Simulation summary

Formula  Symmetry  System  Functional  Remark  Result
In<sub>4</sub>GaAlAs<sub>6</sub>  Cm  -  TPSS  -  volume per atom 27.1 Å³ per atom
As<sub>4</sub>S<sub>3</sub>Te<sub>3</sub>  -  nanosheet, biaxial strain ε<sub>∥</sub> = +3%  WC  doubtful  ionisation energy 6.08 eV
InGa<sub>3</sub>P<sub>2</sub>As<sub>2</sub>  R3m  under an applied pressure of 8 GPa  DFT-r2SCAN  -  computed band-gap energy 0.88 eV
Pd<sub>4</sub>Ge  P4/nbm  -  PET-OMAD-S (machine-learned potential)  -  E<sub>form</sub> -0.32 eV atom⁻¹